Simulation summary

Cs7(CN)Br6 (space group Cm, monoclinic); HSE; computed energy gap: 5.72 eV
V3Mn3Fe4Si2C2 (space group F-43m, cubic); r²SCAN; maximum on-site magnetic moment: 2.21 Bohr magnetons; saturation magnetic polarisation J_s: 0.89 T; magnitude of the spin polarisation P at the Fermi energy: 41 %; energy change from FM to the most stable non-FM ordering: 10 meV per magnetic atom
ZrNb2Fe5 (space group P63mc, hexagonal); r²SCAN; computed energy gap: 0.00 eV